Simulation summary

compound  system  functional  E_vac − E_CBM [eV]  observed
B-tantalum pentoxide(001) surface  film 13.4 angstroms in thickness  HSEsol  5.4  Ta2O5 (phase not stated): electron affinity = 3.2 eV